When a (101)-oriented ThCr2Si2-type ScCo$_2$Si$_2$ surface (half a plane of Sc termination above Co) is calculated with r²SCAN, the displacement of surface scandium atoms away from the middle of the slab is -0.32 Å.

When a (10$\bar{1}$1)-oriented tellurium surface [R$\bar{3}$] (Te termination above Te, Te, Te and Te) is calculated with r2SCAN+rVV10, the displacement of surface tellurium atoms away from the middle of the slab is -0.04 Å.

We ran r²SCAN on a (101)-oriented CdSbS$_2$Br surface [C2/m] (S termination above S and Br) and found that its displacement of surface sulfur atoms away from the middle of the slab is -0.01 Å.

When a (11$\bar{2}$0)-oriented 2H-barium nickelate surface [P6$_3$/mmc] (O termination above BaNiO) is calculated with r2SCAN+U, the displacement of surface oxygen atoms away from the middle of the slab is -0.15 Å.